First-principles data

cubic perovskite O3SrTa; r²SCAN; DOS within ~0.2 eV of EF 0.229 states/eV per atom
Ag6AlBi (space group Pmm2); PBE; a 4.713 Å; length of lattice vector b 6.526 Å; cell parameter along the c axis 5.015 Å; density ρ 9.508 g/cm^3; average nearest-neighbor distance ⟨dNN⟩ 2.884 Å; shortest Al–X distance (X in the first shell) 2.870 Å
spinel N4Zr3; LDA (remark: doubtful: it includes the strain energy of another functional's geometry); formation energy from the elements -1.9 eV atom⁻¹
GaSiV6 (space group Pm-3), biaxial ε∥ = +1.5%, (001) plane; MACE-MPA-0 (machine-learned potential); strain energy Es 4.125 meV per atom; mean in-plane normal stress in the tension-positive convention 3.231 GPa
TaNbN (space group P3m1); PBE; minimum optical phonon frequency ω_min at the Γ point (imaginary modes negative) 124.7 1/cm
SnPtS2Se2, sheet, +0.8% biaxial strain in its plane; PBE; average nearest-neighbor distance ⟨dNN⟩ 2.499 Å; thickness between the outermost atoms 3.099 Å; shortest Sn–X distance (X in the first shell) 2.604 Å; maximum distance from Sn to its first-shell neighbors 2.715 Å
As2Ga3P (space group I-4m2); PET-OMAD-S (machine-learned potential); volume 22 A^3/atom
Pb3Sn2ZnTe6 (space group P4mm); HSEsol (remark: doubtful: so small a gap may close between the k-points); calculated bandgap energy 0.0 eV
GeIn2Sb2Te7 (space group P3m1); BLYP (remark: doubtful: it includes the strain energy of another functional's geometry); formation energy from the elements -0.1 eV atom⁻¹
CaCo4Si4Zr (space group C2/m), uniaxial [010] strain of -1.5%; PBEsol; a 10.37 Å; length of lattice vector b 3.730 Å; cell parameter along the c axis 7.586 Å; density ρ 5.827 g/cm^3; average nearest-neighbor distance ⟨dNN⟩ 2.351 Å; shortest Zr–X distance (X in the first shell) 2.884 Å
HgSeTeZn (space group R3m), uniaxial [11-20] strain of -1%; PBE; volume 30 A^3/atom
FePt (space group R-3m); LDA; calculated bandgap energy 0.0 eV [expt.: FePt (P4/mmm): band gap = 0 eV (metallic, no gap)]
ZrNb3 (space group Cmmm), +2.4% biaxial strain in the (001) plane, other dimensions held; PBEsol; average nearest-neighbor distance ⟨dNN⟩ 2.815 Å; shortest Zr–X distance (X in the first shell) 2.973 Å; maximum distance from Zr to its first-shell neighbors 3.499 Å
Ti8CN3 (space group C222), at 12 GPa; PET-OMAD-S (machine-learned potential); volume 12 A^3/atom
AlInO3 (space group P63/mmc); MACE-MPA-0 (machine-learned potential); volume 11 A^3/atom
matlockite-type BaClH; HSE06@PBE; calculated Eg (direct) 4.583 eV
Hf6NiSb2 (space group P-62m), biaxial ε∥ = -0.5%, (0001) plane; PBE; DOS within ~0.2 eV of EF 0.586 states/eV per atom
CoPd (space group P3m1), +2% biaxial strain in the (11-20) plane; SevenNet-0 (machine-learned potential); volume 14 A^3/atom
Al3AsP2 (space group P3m1), uniaxial [0001] strain of -2.4%; PBE; minimum optical phonon frequency ω_min at the Γ point (imaginary modes negative) 76.56 1/cm; ε∞ (isotropic average) 8.519; directionally averaged long-wavelength refractive index 2.919; birefringence (ne − no) -0.034
N2NbTa (space group Pc); MACE-MPA-0 (machine-learned potential) (remark: without LO-TO splitting); highest-frequency Γ mode without LO–TO splitting 528 1/cm
GeO4Ti (space group P-421m), fixed SnGeO4 cell; HSE06; calculated bandgap energy 2.9 eV
Bi (space group P4/nmm), at 4.5 GPa; PBE (remark: without LO-TO splitting); highest-frequency Γ mode without LO–TO splitting 80 1/cm [expt.: Bi (phase not stated) at ambient pressure: highest zone-centre phonon = 97 cm⁻¹ (single crystal, A1g mode, Raman spectroscopy)]
PbSiGe2 (space group P-4m2); r²SCAN (remark: doubtful); DOS within ~0.2 eV of EF 0.055 states/eV per atom
wurtz-stannite CdLi2S4Sn, biaxial ε∥ = +2.4%, (001) plane; r²SCAN; strain energy Es 6.123 meV per atom; mean in-plane normal stress in the tension-positive convention 1.725 GPa